Calculated properties

According to r2SCAN, tetragonal VFe<sub>6</sub>Ge (P4/mmm) has a bulk modulus B of 137 GPa. According to HSE06 with spin-orbit coupling where it matters, over all directions, α-ZnP2 (P43212) has a m<sub>e</sub>* of 0.84 m0. At the r2SCAN level, rock-salt HfN (Fm-3m) shows a spin polarization of the current (negative for minority spin) of 0.00 %, a ħω_p (minimum over directions) of 9.35 eV, a free-carrier plasma frequency along the direction where it is highest of 9.35 eV, a bulk resistivity times mean free path, ρ<sub>0λ</sub> of 6.6 10⁻¹⁶ Ω m², a product of bulk resistivity and mean free path along the most favourable axis of 6.6 10⁻¹⁶ Ω m² and a resistivity × electron MFP, worst axis of 6.6 10⁻¹⁶ Ω m². At the r2SCAN level, the (110) surface of NiAs2O4 (P42/mbc) shows an ionization energy of 6.12 eV. According to Boltzmann equation in r2SCAN, orthorhombic Cu<sub>2</sub>InS<sub>3</sub> (Fdd2) has a wave-like tunneling fraction of the lattice thermal conductivity at 300 K from the Boltzmann transport equation with r2SCAN of 2.50 % and a mean ratio of phonon line width to phonon frequency at 300 K (DFT-BTE, r2SCAN) of 1.45 %. At the r2SCAN level, the (001) surface of CrUO4 (Pbcn) shows a surface energy of 1.39 J m-2. According to r2SCAN, CuZn2InS4 (I-4) has a bulk modulus B of 76 GPa. According to r2SCAN, YZr2N3 (P-3m1) has a formation enthalpy of -1.96 eV atom⁻¹.